Simulation summary

[harmonic transition-state theory on optB88-vdW//rev-vdW-DF2] reaction Ru(CH3C(O)CHC(CH2)O)(acac)(CO)2* → Ru(acac)(CO)2* + CH3C(O)CHC(CH2)O* on Ru(10-15), acac: acetylacetonate (remark: the same calculation in rev-vdW-DF2 missed its lab check on barriers; the barrier may be far too high, as the path may not begin at the reactant's lowest pose): lg(k_fwd/s⁻¹) at 200 °C = 8.3, lg(k_fwd/s⁻¹) at 300 °C = 9.1, lg(k_fwd/s⁻¹) at 400 °C = 9.7, log10 of the site-normalized backward rate constant in s⁻¹ at unit coverages, 300 °C = -1.4